Relaxed structures from a DFT study of these cases:
- a 2-atom Sb cluster on bare GaAs(110)
- a single Sb adatom on bare GaAs(110)
- a 3-atom Sb cluster on bare GaAs(110)
- a 4-atom Sb cluster on bare GaAs(110)
- a 5-atom Sb cluster on bare GaAs(110)
- a 6-atom Sb cluster on bare GaAs(110)

They can include metastable forms and reference structures, such as a clean host or a free molecule. Learned potentials proposed many of the starting structures, and made any amorphous part.

A slab (As30Ga30Sb5, net moment 1 μB), relaxed in rev-vdW-DF2 with the first 24 atoms held:
65
Lattice="11.9803 0 0 0 11.2952 0 0 0 27" pbc="T T F"
As 1.997 1.584 2
As 5.99 1.584 2
As 9.984 1.584 2
As 1.997 7.231 2
As 5.99 7.231 2
As 9.984 7.231 2
Ga 0 0.396 2.671
Ga 3.993 0.396 2.671
Ga 7.987 0.396 2.671
Ga 0 6.044 2.671
Ga 3.993 6.044 2.671
Ga 7.987 6.044 2.671
Ga 1.997 2.787 4.159
Ga 5.99 2.787 4.159
Ga 9.984 2.787 4.159
As 0 4.21 4.238
As 3.993 4.21 4.238
As 7.987 4.21 4.238
Ga 1.997 8.434 4.159
Ga 5.99 8.434 4.159
Ga 9.984 8.434 4.159
As 0 9.858 4.238
As 3.993 9.858 4.238
As 7.987 9.858 4.238
As 9.975 1.415 6.238
As 5.978 1.448 6.267
As 1.985 1.457 6.296
Ga 0.025 5.609 6.283
Ga 3.967 5.641 6.269
Ga 8.013 5.652 6.283
As 1.985 7.079 6.258
As 5.994 7.062 6.253
As 10.018 7.074 6.271
Ga 0.012 11.265 6.293
Ga 3.963 11.293 6.277
Ga 7.977 11.273 6.304
Ga 9.958 2.868 8.234
As 3.95 9.834 8.242
Ga 6 2.955 8.25
As 0.039 4.198 8.315
As 3.938 4.274 8.343
Ga 5.98 8.473 8.284
As 11.969 9.792 8.3
As 8.039 9.852 8.325
As 7.988 4.362 8.385
Ga 1.987 8.341 8.397
Ga 9.955 8.314 8.429
Ga 2.027 2.673 8.494
Ga 0.247 0.269 9.944
Ga 3.802 6.08 10.002
As 5.98 1.359 10.082
Ga 11.793 5.801 10.171
As 10.077 1.426 10.274
Ga 4.053 11.098 10.337
Ga 7.985 11.268 10.354
Ga 8.045 5.735 10.513
As 5.901 7.272 10.475
As 2.181 1.456 10.721
As 1.804 7.228 10.674
As 9.933 7.319 10.692
Sb 10.704 3.399 11.93
Sb 4.973 9.245 12.195
Sb 6.153 2.007 12.652
Sb 8.113 4.165 12.763
Sb 7.452 10.643 12.882

A slab (As30Ga30Sb5, net moment 1 μB), relaxed in PBEsol with the first 24 atoms held:
65
Lattice="11.9803 0 0 0 11.2952 0 0 0 27" pbc="T T F"
As 1.997 1.584 2
As 5.99 1.584 2
As 9.984 1.584 2
As 1.997 7.231 2
As 5.99 7.231 2
As 9.984 7.231 2
Ga 0 0.396 2.671
Ga 3.993 0.396 2.671
Ga 7.987 0.396 2.671
Ga 0 6.044 2.671
Ga 3.993 6.044 2.671
Ga 7.987 6.044 2.671
Ga 1.997 2.787 4.159
Ga 5.99 2.787 4.159
Ga 9.984 2.787 4.159
As 0 4.21 4.238
As 3.993 4.21 4.238
As 7.987 4.21 4.238
Ga 1.997 8.434 4.159
Ga 5.99 8.434 4.159
Ga 9.984 8.434 4.159
As 0 9.858 4.238
As 3.993 9.858 4.238
As 7.987 9.858 4.238
Ga 11.93 0.006 6.243
Ga 4.009 0.057 6.195
As 1.966 1.409 6.208
As 6.025 1.442 6.23
Ga 3.998 5.644 6.226
As 6.015 7.038 6.189
As 1.987 7.055 6.195
As 9.948 1.46 6.261
Ga 8.023 5.621 6.266
Ga 11.977 5.603 6.283
As 10.005 7.079 6.257
Ga 7.988 11.263 6.262
Ga 2.014 8.542 8.137
As 4.016 4.164 8.151
Ga 5.915 8.434 8.182
As 4 9.93 8.151
Ga 2.035 2.736 8.277
Ga 5.986 2.725 8.339
Ga 10.001 2.829 8.34
As 0.035 4.217 8.309
As 7.949 4.256 8.324
As 7.972 9.828 8.283
As 11.959 9.893 8.265
Ga 9.979 8.389 8.36
Ga 8.038 0.42 9.828
Ga 0.025 0.431 9.885
Ga 7.997 6.113 9.944
As 1.916 7.011 10.015
Ga 3.773 5.442 10.191
As 2.262 1.326 10.337
Ga 11.835 5.677 10.305
As 5.699 7.069 10.256
Ga 4.356 11.094 10.267
As 6.035 1.58 10.513
As 10.02 1.64 10.528
As 9.982 7.294 10.571
Sb 4.977 9.015 11.991
Sb 3.196 3.661 12.106
Sb 2.213 8.315 12.241
Sb 0.407 4.231 12.473
Sb 2.27 5.897 13.793

A slab (As30Ga30Sb5, net moment 1 μB), relaxed in rev-vdW-DF2 with the first 24 atoms held:
65
Lattice="11.9803 0 0 0 11.2952 0 0 0 27" pbc="T T F"
As 1.997 1.584 2
As 5.99 1.584 2
As 9.984 1.584 2
As 1.997 7.231 2
As 5.99 7.231 2
As 9.984 7.231 2
Ga 0 0.396 2.671
Ga 3.993 0.396 2.671
Ga 7.987 0.396 2.671
Ga 0 6.044 2.671
Ga 3.993 6.044 2.671
Ga 7.987 6.044 2.671
Ga 1.997 2.787 4.159
Ga 5.99 2.787 4.159
Ga 9.984 2.787 4.159
As 0 4.21 4.238
As 3.993 4.21 4.238
As 7.987 4.21 4.238
Ga 1.997 8.434 4.159
Ga 5.99 8.434 4.159
Ga 9.984 8.434 4.159
As 0 9.858 4.238
As 3.993 9.858 4.238
As 7.987 9.858 4.238
Ga 4.01 0.045 6.237
As 1.967 1.417 6.248
As 6.011 7.04 6.226
As 1.986 7.057 6.229
As 6.026 1.451 6.27
As 9.95 1.466 6.298
Ga 3.995 5.623 6.272
Ga 8.022 5.607 6.306
Ga 11.976 5.585 6.327
As 10.003 7.08 6.295
Ga 7.989 11.254 6.299
Ga 11.931 11.291 6.279
As 4.01 4.165 8.242
Ga 2.015 8.528 8.206
As 4 9.94 8.233
Ga 5.914 8.421 8.255
As 7.972 9.829 8.346
As 11.952 9.888 8.323
Ga 2.03 2.714 8.365
Ga 5.987 2.713 8.424
Ga 10.004 2.805 8.428
As 0.034 4.218 8.392
As 7.956 4.256 8.395
Ga 9.977 8.367 8.44
Ga 0.016 0.382 10.021
Ga 8.037 0.389 9.963
Ga 8.012 6.086 10.086
As 1.916 7.017 10.123
Ga 3.78 5.433 10.321
Ga 11.838 5.657 10.441
As 5.708 7.07 10.367
Ga 4.37 11.089 10.39
As 2.25 1.31 10.458
As 6.043 1.601 10.64
As 10.019 1.633 10.663
As 9.993 7.314 10.704
Sb 4.996 9.018 12.141
Sb 3.244 3.721 12.327
Sb 2.176 8.372 12.35
Sb 0.393 4.209 12.644
Sb 2.219 5.958 13.973

A slab (As30Ga30Sb6), relaxed in r2SCAN+rVV10 with the first 24 atoms held:
66
Lattice="11.9803 0 0 0 11.2952 0 0 0 27" pbc="T T F"
As 1.997 1.584 2
As 5.99 1.584 2
As 9.984 1.584 2
As 1.997 7.231 2
As 5.99 7.231 2
As 9.984 7.231 2
Ga 0 0.396 2.671
Ga 3.993 0.396 2.671
Ga 7.987 0.396 2.671
Ga 0 6.044 2.671
Ga 3.993 6.044 2.671
Ga 7.987 6.044 2.671
Ga 1.997 2.787 4.159
Ga 5.99 2.787 4.159
Ga 9.984 2.787 4.159
As 0 4.21 4.238
As 3.993 4.21 4.238
As 7.987 4.21 4.238
Ga 1.997 8.434 4.159
Ga 5.99 8.434 4.159
Ga 9.984 8.434 4.159
As 0 9.858 4.238
As 3.993 9.858 4.238
As 7.987 9.858 4.238
Ga 3.982 0.012 6.247
Ga 8.011 0.005 6.226
As 1.987 1.42 6.228
As 6.004 1.413 6.216
As 9.995 1.422 6.207
Ga 0.011 5.624 6.247
Ga 7.981 5.66 6.228
As 2.01 7.068 6.221
As 5.974 7.074 6.23
As 9.985 7.059 6.221
Ga 0 11.293 6.214
Ga 3.978 5.603 6.283
Ga 6 2.82 8.229
As 0.01 4.088 8.188
As 3.928 4.108 8.236
As 8.031 4.221 8.176
Ga 10.011 8.462 8.228
Ga 2.017 8.567 8.172
Ga 6.001 8.596 8.164
As 11.967 9.909 8.195
Ga 9.963 2.712 8.299
As 8.024 9.942 8.275
As 4.016 9.989 8.303
Ga 1.991 2.572 8.416
Ga 11.924 5.896 9.724
Ga 8.073 0.485 9.89
As 5.974 7.036 10.012
As 2.043 6.997 10.08
Ga 4.038 5.536 10.19
Ga 7.783 5.425 10.278
Ga 11.861 11.22 10.252
As 5.964 1.589 10.387
As 10 7.17 10.38
Ga 3.775 11.261 10.437
As 10.056 1.619 10.49
As 1.851 1.441 10.591
Sb 11.056 9.196 11.981
Sb 6.949 3.549 12.099
Sb 1.613 7.917 12.489
Sb 5.78 7.632 12.573
Sb 4.494 4.976 12.729
Sb 3.793 9.751 12.688

A slab (As30Ga30Sb6), relaxed in r2SCAN+rVV10 with the first 24 atoms held:
66
Lattice="11.9803 0 0 0 11.2952 0 0 0 27" pbc="T T F"
As 1.997 1.584 2
As 5.99 1.584 2
As 9.984 1.584 2
As 1.997 7.231 2
As 5.99 7.231 2
As 9.984 7.231 2
Ga 0 0.396 2.671
Ga 3.993 0.396 2.671
Ga 7.987 0.396 2.671
Ga 0 6.044 2.671
Ga 3.993 6.044 2.671
Ga 7.987 6.044 2.671
Ga 1.997 2.787 4.159
Ga 5.99 2.787 4.159
Ga 9.984 2.787 4.159
As 0 4.21 4.238
As 3.993 4.21 4.238
As 7.987 4.21 4.238
Ga 1.997 8.434 4.159
Ga 5.99 8.434 4.159
Ga 9.984 8.434 4.159
As 0 9.858 4.238
As 3.993 9.858 4.238
As 7.987 9.858 4.238
As 2.005 1.424 6.233
As 5.982 1.435 6.239
As 9.98 1.393 6.192
Ga 11.972 5.633 6.225
Ga 3.994 5.656 6.229
Ga 8.01 5.66 6.229
As 1.987 7.06 6.194
As 5.994 7.064 6.231
As 10.006 7.072 6.221
Ga 0.002 11.286 6.247
Ga 4.002 11.274 6.266
Ga 7.978 11.267 6.264
Ga 1.964 8.548 8.125
Ga 9.959 2.741 8.22
Ga 5.992 2.906 8.233
As 8.016 4.237 8.191
As 11.962 4.184 8.203
As 8.035 9.775 8.214
Ga 1.97 2.732 8.322
As 3.934 4.27 8.258
Ga 10.007 8.342 8.328
Ga 6.003 8.431 8.277
As 4.001 9.877 8.277
As 11.929 9.919 8.263
Ga 11.82 5.956 9.81
Ga 4.012 6.057 9.894
As 6.035 1.296 10.043
Ga 8.061 11.218 10.147
Ga 3.888 0.115 10.208
As 1.883 7.215 10.236
As 10.04 1.377 10.254
Ga 8.306 5.338 10.343
Ga 0.401 11.211 10.34
As 6.172 6.996 10.37
As 2.051 1.689 10.476
As 9.942 7.193 10.551
Sb 9.087 3.199 12.028
Sb 1.165 9.075 12.06
Sb 6.549 1.901 12.555
Sb 3.709 10.282 12.569
Sb 5.843 8.429 12.672
Sb 7.824 10.552 12.702

A slab (As30Ga30Sb6), relaxed in r2SCAN+rVV10 with the first 24 atoms held:
66
Lattice="11.9803 0 0 0 11.2952 0 0 0 27" pbc="T T F"
As 1.997 1.584 2
As 5.99 1.584 2
As 9.984 1.584 2
As 1.997 7.231 2
As 5.99 7.231 2
As 9.984 7.231 2
Ga 0 0.396 2.671
Ga 3.993 0.396 2.671
Ga 7.987 0.396 2.671
Ga 0 6.044 2.671
Ga 3.993 6.044 2.671
Ga 7.987 6.044 2.671
Ga 1.997 2.787 4.159
Ga 5.99 2.787 4.159
Ga 9.984 2.787 4.159
As 0 4.21 4.238
As 3.993 4.21 4.238
As 7.987 4.21 4.238
Ga 1.997 8.434 4.159
Ga 5.99 8.434 4.159
Ga 9.984 8.434 4.159
As 0 9.858 4.238
As 3.993 9.858 4.238
As 7.987 9.858 4.238
Ga 0.01 0.008 6.239
Ga 3.979 0.025 6.223
Ga 7.996 0.012 6.231
As 5.995 1.44 6.212
As 9.987 1.449 6.245
Ga 3.966 5.622 6.238
Ga 8.018 5.648 6.239
As 5.987 7.02 6.183
As 1.989 7.059 6.223
As 10.021 7.056 6.224
As 1.994 1.452 6.251
Ga 0.021 5.595 6.266
Ga 5.965 8.467 8.133
Ga 6.029 2.882 8.203
As 7.985 9.836 8.159
As 11.971 9.839 8.209
As 3.989 9.871 8.151
Ga 9.94 2.893 8.258
As 0.043 4.176 8.309
As 3.966 4.201 8.263
As 7.968 4.35 8.299
Ga 2.014 8.443 8.256
Ga 9.958 8.396 8.288
Ga 2.036 2.657 8.423
Ga 3.845 6.045 9.811
Ga 11.928 6.072 9.822
Ga 0.191 0.283 9.871
As 6.032 1.349 10.071
As 9.966 1.336 10.19
Ga 7.983 11.171 10.179
Ga 8.081 5.792 10.32
As 5.909 7.232 10.267
Ga 4.102 11.1 10.25
As 1.933 7.298 10.47
As 9.984 7.316 10.486
As 2.167 1.401 10.591
Sb 5.054 9.14 12.014
Sb 5.72 2.627 12.341
Sb 7.811 9.86 12.426
Sb 9.911 2.45 12.603
Sb 7.879 4.473 12.597
Sb 7.651 1.049 13.813

A slab (As30Ga30Sb6), relaxed in r2SCAN+rVV10 with the first 24 atoms held:
66
Lattice="11.9803 0 0 0 11.2952 0 0 0 27" pbc="T T F"
As 1.997 1.584 2
As 5.99 1.584 2
As 9.984 1.584 2
As 1.997 7.231 2
As 5.99 7.231 2
As 9.984 7.231 2
Ga 0 0.396 2.671
Ga 3.993 0.396 2.671
Ga 7.987 0.396 2.671
Ga 0 6.044 2.671
Ga 3.993 6.044 2.671
Ga 7.987 6.044 2.671
Ga 1.997 2.787 4.159
Ga 5.99 2.787 4.159
Ga 9.984 2.787 4.159
As 0 4.21 4.238
As 3.993 4.21 4.238
As 7.987 4.21 4.238
Ga 1.997 8.434 4.159
Ga 5.99 8.434 4.159
Ga 9.984 8.434 4.159
As 0 9.858 4.238
As 3.993 9.858 4.238
As 7.987 9.858 4.238
Ga 3.958 0.01 6.232
Ga 8.001 0.058 6.193
As 5.969 1.424 6.218
As 10.016 1.446 6.23
Ga 7.992 5.621 6.248
As 5.989 7.039 6.186
As 10.007 7.026 6.183
As 2.011 7.059 6.24
Ga 0.011 11.285 6.244
As 1.977 1.465 6.257
Ga 0.03 5.611 6.263
Ga 3.993 5.6 6.281
Ga 6.029 8.498 8.136
Ga 9.941 8.487 8.121
As 7.995 9.919 8.126
As 8.008 4.177 8.215
As 3.973 9.829 8.2
As 0.006 9.856 8.246
Ga 9.979 2.739 8.338
Ga 2.007 2.827 8.343
Ga 6.013 2.776 8.272
As 4.012 4.22 8.313
As 11.946 4.267 8.335
Ga 1.984 8.378 8.32
Ga 3.929 0.297 9.833
Ga 0.026 0.402 9.836
Ga 0.04 6.131 9.953
As 5.958 6.995 10.033
As 6.154 1.21 10.24
Ga 7.899 5.532 10.222
As 9.767 7.178 10.196
Ga 8.33 11.085 10.236
Ga 3.887 5.67 10.306
As 2.03 1.589 10.512
As 10.005 1.564 10.492
As 2.031 7.302 10.529
Sb 8.957 9.049 11.992
Sb 6.167 8.373 12.22
Sb 8.197 4.343 12.541
Sb 6.056 2.443 12.587
Sb 4.033 4.483 12.678
Sb 6.219 6.002 13.852

A slab (As30Ga30Sb6), relaxed in PBEsol with the first 24 atoms held:
66
Lattice="11.9803 0 0 0 11.2952 0 0 0 27" pbc="T T F"
As 1.997 1.584 2
As 5.99 1.584 2
As 9.984 1.584 2
As 1.997 7.231 2
As 5.99 7.231 2
As 9.984 7.231 2
Ga 0 0.396 2.671
Ga 3.993 0.396 2.671
Ga 7.987 0.396 2.671
Ga 0 6.044 2.671
Ga 3.993 6.044 2.671
Ga 7.987 6.044 2.671
Ga 1.997 2.787 4.159
Ga 5.99 2.787 4.159
Ga 9.984 2.787 4.159
As 0 4.21 4.238
As 3.993 4.21 4.238
As 7.987 4.21 4.238
Ga 1.997 8.434 4.159
Ga 5.99 8.434 4.159
Ga 9.984 8.434 4.159
As 0 9.858 4.238
As 3.993 9.858 4.238
As 7.987 9.858 4.238
As 2.005 1.429 6.238
As 5.982 1.44 6.245
As 9.979 1.397 6.197
Ga 11.972 5.636 6.228
Ga 3.994 5.661 6.231
Ga 8.011 5.662 6.231
As 1.986 7.065 6.198
As 5.996 7.068 6.234
As 10.007 7.078 6.226
Ga 0.003 11.288 6.25
Ga 4.002 11.275 6.269
Ga 7.977 11.269 6.268
Ga 1.96 8.548 8.136
Ga 9.958 2.737 8.235
Ga 5.991 2.907 8.244
As 8.018 4.241 8.201
As 11.962 4.181 8.206
As 8.039 9.773 8.218
Ga 1.97 2.728 8.334
As 3.931 4.272 8.262
Ga 10.012 8.334 8.343
Ga 6.003 8.427 8.288
As 4.001 9.877 8.283
As 11.924 9.925 8.273
Ga 11.815 5.965 9.807
Ga 4.021 6.078 9.885
As 6.032 1.289 10.049
Ga 3.878 0.119 10.209
As 1.882 7.22 10.249
Ga 8.061 11.218 10.154
As 10.045 1.373 10.269
Ga 0.407 11.218 10.348
Ga 8.313 5.342 10.355
As 6.19 7.002 10.384
As 2.051 1.704 10.501
As 9.942 7.208 10.578
Sb 9.064 3.185 12.027
Sb 1.167 9.08 12.061
Sb 6.53 1.892 12.563
Sb 3.704 10.296 12.581
Sb 5.834 8.443 12.674
Sb 7.804 10.562 12.715

A slab (As30Ga30Sb6), relaxed in rev-vdW-DF2 with the first 24 atoms held:
66
Lattice="11.9803 0 0 0 11.2952 0 0 0 27" pbc="T T F"
As 1.997 1.584 2
As 5.99 1.584 2
As 9.984 1.584 2
As 1.997 7.231 2
As 5.99 7.231 2
As 9.984 7.231 2
Ga 0 0.396 2.671
Ga 3.993 0.396 2.671
Ga 7.987 0.396 2.671
Ga 0 6.044 2.671
Ga 3.993 6.044 2.671
Ga 7.987 6.044 2.671
Ga 1.997 2.787 4.159
Ga 5.99 2.787 4.159
Ga 9.984 2.787 4.159
As 0 4.21 4.238
As 3.993 4.21 4.238
As 7.987 4.21 4.238
Ga 1.997 8.434 4.159
Ga 5.99 8.434 4.159
Ga 9.984 8.434 4.159
As 0 9.858 4.238
As 3.993 9.858 4.238
As 7.987 9.858 4.238
As 9.977 1.399 6.232
As 1.986 7.073 6.237
As 2.006 1.43 6.276
As 5.982 1.445 6.284
Ga 3.994 5.649 6.27
Ga 11.972 5.626 6.264
Ga 8.011 5.652 6.272
As 5.994 7.077 6.276
As 10.008 7.086 6.265
Ga 0.004 11.272 6.292
Ga 4.005 11.259 6.314
Ga 7.975 11.253 6.309
Ga 1.955 8.537 8.218
Ga 9.948 2.724 8.306
Ga 5.993 2.897 8.325
As 11.956 4.18 8.268
As 3.926 4.269 8.329
As 8.017 4.256 8.288
As 8.04 9.774 8.301
Ga 1.966 2.708 8.414
Ga 10.018 8.323 8.423
Ga 5.998 8.415 8.373
As 3.997 9.886 8.375
As 11.924 9.941 8.363
Ga 11.805 5.933 9.938
Ga 4.025 6.032 10.034
As 6.041 1.289 10.175
Ga 8.069 11.192 10.288
Ga 3.874 0.11 10.355
As 10.054 1.373 10.379
As 1.88 7.207 10.367
Ga 8.322 5.328 10.492
As 6.197 6.995 10.512
Ga 0.41 11.21 10.495
As 2.051 1.736 10.63
As 9.943 7.229 10.706
Sb 9.111 3.194 12.186
Sb 1.131 9.051 12.221
Sb 6.535 1.918 12.713
Sb 3.692 10.279 12.747
Sb 5.848 8.411 12.847
Sb 7.835 10.554 12.88

A slab (As30Ga30Sb6), relaxed in PBEsol with the first 24 atoms held:
66
Lattice="11.9803 0 0 0 11.2952 0 0 0 27" pbc="T T F"
As 1.997 1.584 2
As 5.99 1.584 2
As 9.984 1.584 2
As 1.997 7.231 2
As 5.99 7.231 2
As 9.984 7.231 2
Ga 0 0.396 2.671
Ga 3.993 0.396 2.671
Ga 7.987 0.396 2.671
Ga 0 6.044 2.671
Ga 3.993 6.044 2.671
Ga 7.987 6.044 2.671
Ga 1.997 2.787 4.159
Ga 5.99 2.787 4.159
Ga 9.984 2.787 4.159
As 0 4.21 4.238
As 3.993 4.21 4.238
As 7.987 4.21 4.238
Ga 1.997 8.434 4.159
Ga 5.99 8.434 4.159
Ga 9.984 8.434 4.159
As 0 9.858 4.238
As 3.993 9.858 4.238
As 7.987 9.858 4.238
Ga 0.004 0.007 6.247
Ga 3.974 0.033 6.22
Ga 7.997 0.017 6.233
As 5.992 1.445 6.215
Ga 3.96 5.625 6.241
Ga 8.019 5.649 6.243
As 5.983 7.019 6.185
As 1.981 7.064 6.226
As 10.022 7.062 6.232
As 1.985 1.459 6.258
As 9.986 1.458 6.253
Ga 0.018 5.592 6.273
Ga 5.961 8.463 8.141
Ga 6.029 2.886 8.209
As 7.985 9.832 8.162
As 11.968 9.842 8.228
As 3.988 9.876 8.153
Ga 9.942 2.895 8.278
As 0.047 4.189 8.33
As 3.962 4.204 8.266
As 7.969 4.357 8.315
Ga 2.014 8.443 8.265
Ga 9.955 8.388 8.308
Ga 2.031 2.657 8.439
Ga 3.847 6.06 9.81
Ga 11.933 6.105 9.833
Ga 0.206 0.301 9.883
As 6.036 1.336 10.07
As 9.965 1.329 10.208
Ga 7.985 11.153 10.196
As 5.92 7.236 10.284
Ga 4.099 11.098 10.257
Ga 8.09 5.78 10.353
As 1.946 7.33 10.495
As 9.977 7.336 10.527
As 2.187 1.418 10.62
Sb 5.03 9.134 12.004
Sb 5.691 2.6 12.339
Sb 7.785 9.836 12.435
Sb 9.876 2.427 12.629
Sb 7.848 4.444 12.625
Sb 7.618 1.034 13.81

A slab (As30Ga30Sb6), relaxed in rev-vdW-DF2 with the first 24 atoms held:
66
Lattice="11.9803 0 0 0 11.2952 0 0 0 27" pbc="T T F"
As 1.997 1.584 2
As 5.99 1.584 2
As 9.984 1.584 2
As 1.997 7.231 2
As 5.99 7.231 2
As 9.984 7.231 2
Ga 0 0.396 2.671
Ga 3.993 0.396 2.671
Ga 7.987 0.396 2.671
Ga 0 6.044 2.671
Ga 3.993 6.044 2.671
Ga 7.987 6.044 2.671
Ga 1.997 2.787 4.159
Ga 5.99 2.787 4.159
Ga 9.984 2.787 4.159
As 0 4.21 4.238
As 3.993 4.21 4.238
As 7.987 4.21 4.238
Ga 1.997 8.434 4.159
Ga 5.99 8.434 4.159
Ga 9.984 8.434 4.159
As 0 9.858 4.238
As 3.993 9.858 4.238
As 7.987 9.858 4.238
As 5.981 7.028 6.225
Ga 3.975 0.016 6.265
Ga 7.997 0.001 6.276
As 5.993 1.448 6.252
As 1.987 1.463 6.296
As 9.986 1.46 6.287
Ga 0.019 5.582 6.31
Ga 3.958 5.612 6.279
Ga 8.017 5.638 6.284
As 1.982 7.072 6.266
As 10.02 7.067 6.268
Ga 0.008 11.291 6.284
Ga 5.954 8.452 8.224
As 7.983 9.837 8.246
As 3.983 9.887 8.245
Ga 6.032 2.869 8.286
As 3.959 4.198 8.332
As 11.97 9.844 8.294
Ga 9.939 2.879 8.35
As 0.048 4.184 8.392
As 7.971 4.362 8.39
Ga 2.016 8.423 8.352
Ga 9.956 8.375 8.382
Ga 2.031 2.633 8.523
Ga 3.847 6.02 9.949
Ga 0.198 0.27 10.018
Ga 11.934 6.07 9.966
As 6.036 1.346 10.195
As 9.96 1.337 10.332
Ga 7.984 11.135 10.324
As 5.922 7.227 10.398
Ga 4.092 11.089 10.394
Ga 8.104 5.779 10.465
As 1.945 7.325 10.63
As 9.989 7.355 10.64
As 2.173 1.431 10.757
Sb 5.023 9.11 12.167
Sb 5.686 2.632 12.485
Sb 7.808 9.82 12.598
Sb 9.911 2.45 12.776
Sb 7.864 4.491 12.781
Sb 7.627 1.041 13.981
